Computed values

DD-PBE0 on HSE06 geometries gives the (Ca_Al–Ti_Al) defect complex in wurtzite AlN (P6_3mc) (charge -1, spin 1/2, about Cs symmetry, nucleus: Al with 4 N at 1.83 to 1.90 Å, 3.1 Å from the atom with the most spin, mean of 2 alike) an e²qQ/h of ²⁷Al of -4.51 MHz and a Voronoi spin population of the atom of 0.004 electrons.
PBEsol on HSE06 geometries predicts that Sc_Al in corundum (Al2O3) (charge +1, spin 1/2, about C1 symmetry, nucleus: Al with 5 O at 1.78 to 1.97 Å, 2.4 Å from the atom with the most spin) has an e²qQ/h of ²⁷Al of 5.93 MHz and a Voronoi spin population of the atom of 0.002 electrons.